Calculated properties

Au$_{2}$ZnAl$_{2}$ in Pmmn, (010)-oriented surface, 4.3 Å slab
functional: HISS+SOC
remark: doubtful: it includes the strain energy of another functional's geometry
surface energy σ: 1.00 J m-2